HSE06 ΔSCF on r2SCAN+rVV10 geometries predicts that a surface Si atom (bonded to 3 Si, and to Mg of the adsorbate; level with the adsorbate-free surface's top heavy atom; one of 2 alike) beside intact adsorbed MgCp2 on bare Si(100) p(2×2) surface with tilted dimers (coverage 0.85 per nm²) (remark: its lab check passed, but had no case like this; partly dissociated, with a bond stretched by over 18%) has a Si 2p3/2 core ionization energy (relative to the vacuum level of the surface with no adsorbate, calibrated using one experimental peak) of 103.89 eV and a ΔBE(Si 2p3/2) vs. the substrate peak of -0.40 eV.